With GGA-PBEsol, we obtain for Cl4 Na2 Ni1 (#141) (+4.5% biaxial strain in the (001) plane) a strain normal to the (001) plane of -5.604 %.